Computed values

Formula  Symmetry  Theory  Result
EuSiF6  R-3m, no. 166  r2SCAN+U, with Eu²⁺ and U = 5 eV  band gap calculated using r²SCAN+U with explicit 4f electrons 4.76 eV
Be7BAs3  R3m, no. 160  DFT (r2SCAN)  net spin moment 0.00 Bohr magnetons per atom